{"formula": "bare (0001) surface of α-Al2O3", "case": "surface Al atom (bonded to 3 O, and to Cl of the adsorbate; 0.2 Å above the adsorbate-free surface's top heavy atom) beside intact adsorbed Cl2, surface concentration Γ = 0.73 nm⁻²", "xc": "PBEsol ΔSCF on r2SCAN+rVV10 geometries", "remark": "its lab check passed, but had no case like this; its calibration, in a metal, may not carry over; at best metastable, as a reacted form is lower", "core-level Al 2p3/2 binding energy (from the vacuum level of the adsorbate-free surface, calibrated to one measured line) [eV]": 78.76}